Calculated properties

At the HSE06 level, a nearest-neighbor As(N)–Fe(Ga) pair in wurtzite gallium nitride (charge +2, spin 5/2, about Cs symmetry, nucleus: Ga with 4 N at 1.93 to 1.96 Å, 3.27 Å from the atom with the most spin, mean of 4 alike) (remark: a state with opposed spins is lower; not HSE06's ground state; the isotropic part lacks core polarization) shows an isotropic ⁶⁹Ga hyperfine coupling a of 8.19 MHz and an axial ⁶⁹Ga hyperfine coupling b (A∥ = a + 2b) of 1.27 MHz.